Computed values

Crystal & Symmetry & System & Functional & Remark & Result \\
\hline
4H-SiC & P63mc & Se on C's site, 4H polytype, charge +2, on the C site with 4 Si at 1.89 Å & DFT-r2SCAN & such values missed their lab check & initial-state C 1s binding-energy shift from the perfect crystal (mean over 9 atoms 3.1 Å from the defect's centre) 0.91 eV; initial-state C 1s binding-energy shift from the perfect crystal (mean over 3 atoms 3.2 Å from the defect's centre) 0.93 eV \\
C & Fd-3m & Al on C's site next to S on C's site, charge +1 & DFT-r2SCAN & such values missed their lab check; one k-point can split like atoms by about 0.3 eV & initial-state C 1s binding-energy shift from the perfect crystal (mean over 3 atoms 2.0 Å from the defect's centre) -1.25 eV; initial-state C 1s binding-energy shift from the perfect crystal (mean over 3 atoms 2.3 Å from the defect's centre) 1.70 eV; initial-state C 1s binding-energy shift from the perfect crystal (mean over 3 atoms 2.8 Å from the defect's centre) 1.06 eV; initial-state C 1s binding-energy shift from the perfect crystal (mean over 3 atoms 3.0 Å from the defect's centre) 1.02 eV; initial-state C 1s binding-energy shift from the perfect crystal (mean over 3 atoms 3.4 Å from the defect's centre) 0.97 eV; initial-state C 1s binding-energy shift from the perfect crystal (one atom 3.5 Å from the defect's centre) 1.06 eV \\